PtPdS4 (space group P21/c) was studied in rev-vdW-DF2, where its mean distance from the S site to its 3 nearest neighbours equals 2.263 Å.

W2MoReS8 (space group Pm, monoclinic) was studied in PBE+D3(BJ), where its mean distance from the S site to its 3 nearest neighbours equals 2.426 Å.

Within PBE+D3(BJ), ZrTiSn2S8 (space group P2/m) is found to have a mean distance from the S site to its 3 nearest neighbours of 2.543 Å.

Within rev-vdW-DF2, SnWS4 (space group P2/m, monoclinic) is found to have a mean distance from the S site to its 3 nearest neighbours of 2.539 Å.

WMo3S8 (space group Pm, monoclinic) was studied in PBE+D3(BJ), where its mean distance from the S site to its 3 nearest neighbours equals 2.428 Å.

HfZrTa2S8 (space group P2/m, monoclinic) was studied in PBE+D3(BJ), where its mean distance from the S site to its 3 nearest neighbours equals 2.505 Å.

Within r2SCAN, MoV3S8 (space group C2/m, monoclinic) is found to have a mean distance from the S site to its 3 nearest neighbours of 2.348 Å.

Within PBE+D3(BJ), VPtS4 (space group P2/m, monoclinic) is found to have a mean distance from the S site to its 3 nearest neighbours of 2.383 Å.